| Crystal | Space group | Theory | Result | observed |
|---|---|---|---|---|
| Rb2Pa(IO3)6 | R-3, #148 | r²SCAN shifted to the HSE06 gap | refractive index in the long-wavelength limit 1.88; electronic part of the relative permittivity (εel) 3.55; n(589 nm) 1.93; long-wavelength birefringence 0.081; double refraction for 589 nm light 0.073; optical absorption edge at 1 μm⁻¹ (direct transitions only) 5.02 eV | - |
| KGdGeSe4 | P21, #4 | r²SCAN+rVV10 shifted to the HSE06 gap | refractive index in the long-wavelength limit 2.41; electronic part of the relative permittivity (εel) 5.81; n(589 nm) 2.59; long-wavelength birefringence 0.143; double refraction for 589 nm light 0.202; optical absorption edge at 1 μm⁻¹ (direct transitions only) 2.75 eV | - |
| C5H11NO2S | C2/c, #15 | r²SCAN+rVV10 shifted to the HSE06 gap | refractive index in the long-wavelength limit 1.65; electronic part of the relative permittivity (εel) 2.71; n(589 nm) 1.66; long-wavelength birefringence 0.048; double refraction for 589 nm light 0.050; νd 52 | - |
| strontium tetraborate | Pmn21, #31 | r²SCAN shifted to the HSE06 gap | refractive index in the long-wavelength limit 1.70; electronic part of the relative permittivity (εel) 2.91; n(589 nm) 1.71; long-wavelength birefringence 0.003; double refraction for 589 nm light 0.003; νd 100 | refractive index = 1.7353 (at 589 nm, middle principal value) |